Computed values

In3GaAl2As2Sb4 in C2; MACE-MPA-0 (machine-learned potential) (remark: doubtful: the cell and its end members may not have kept one structure); E_mix (ref. In₂AlAsSb₂ and Ga₂AlAsSb₂, both F222): 3.067 meV/atom
CoReB, (100)-cut slab, about 8 Å thick, with Pd for the outermost Co; LDA; vacuum work function: 5.39 eV
ordered PbS₀.₅Se₀.₅ in P4mm, (110) facet, 15.3 Å film; PBEsol; electron affinity: 3.82 eV
TaSSe, point defect P_S in a sheet, 1 in 12; PBEsol; calculated HOMO-LUMO energy gap ΔE_HL: 0.000 eV